Computed values

With PBEsol, we obtain for NbTiMo4 [Cmm2] a bulk modulus of 229 GPa. Calculations on Ta4Au [I4/m] with PBEsol yield a bulk modulus of 210 GPa. With LDA, we obtain for Y2CuGa [Fm-3m] a bulk modulus of 81 GPa. With PBEsol, we obtain for Ru3RhAl4 [Pmmm] a bulk modulus of 218 GPa. Calculations on LiCNS [R3m] with PBEsol yield a bulk modulus of 16 GPa. Calculations on AgCo2Al3 [P4/mmm] with HSE06 yield a bulk modulus of 144 GPa. Calculations on BaTi2O5 [Pmmn] with PET-MAD-S 1.6 (machine-learned potential) yield a bulk modulus of 57 GPa. Calculations on Sc4CuRuAg4 [Cmmm] with PBEsol yield a bulk modulus of 113 GPa. With PET-OMat-S (machine-learned potential), we obtain for ZrRuGa [Imma] a bulk modulus of 148 GPa. Calculations on ZrNbAl4 [F-43m] with PET-OMat-S (machine-learned potential) yield a bulk modulus of 120 GPa. With SevenNet-0 (machine-learned potential), we obtain for CsLuScF7 [Amm2] a bulk modulus of 71 GPa. Calculations on NaLaRuH6 [F-43m] with PET-OMAD-S (machine-learned potential) yield a bulk modulus of 56 GPa. Calculations on Cu3Au3Ga2 [Fmmm] with PET-OMAD-S (machine-learned potential) yield a bulk modulus of 133 GPa. Calculations on RbYIn2Br6 [R3] with PBEsol yield a bulk modulus of 13 GPa. With HSE06, we obtain for SrIrGe2 [R-3m] a bulk modulus of 86 GPa. With PBEsol, we obtain for Ba4N2HI [R-3m] a bulk modulus of 38 GPa.